DFT results

With DFT-r2SCAN, we obtain for RbBS2O8 (space group P4/ncc) an average volume per atom of 13.5 Å³/atom. With DFT-r2SCAN, we obtain for Zr2FePdBi2 (space group I-42d) a formation energy per atom of -0.41 eV atom⁻¹.